Task: estimate the r2SCAN+rVV10 result for the etch step (*O)2SiF2 + H2(g) → (*O)SiHF2 + *OH (H2 breaking the Si-O back bond; once the site has reacted with 1 HF) on amorphous SiO2 with a surface OH density of 4.1 nm⁻² (at the Si atom initially bonded to two F (1.57, 1.58 Å) and two O (1.60, 1.61 Å), 1.61 Å bond cleaved, 1.45 nm² surface cell) (remark: one patch of a glass that a learned potential made; one site of one small amorphous model; the surface is metastable, as it has a lower form).
Answer: μ_⊥(products adsorbed) − μ_⊥(initial surface) per cell, positive toward the vacuum -0.05 e Å

Q: What does r2SCAN+rVV10 give for the etch step (*Si)2(*SiF)SiF + HF(g) → (*Si)(*SiF)SiF2 + *SiH (HF breaking the Si-Si back bond; doped with P; P in place of a subsurface Si, two bonds from the site) on F-Si(100) surface (2×1, 1 F on each dimer atom) (computational cell spanning 1.18 nm² in the surface plane) (remark: a state is metallic, and so sensitive to the k-mesh; for very heavy doping, and the dopant's effect is uncertain by about 0.1 eV)?
A: The μ_⊥(products adsorbed) − μ_⊥(initial surface) per cell, positive toward the vacuum is 0.00 e Å.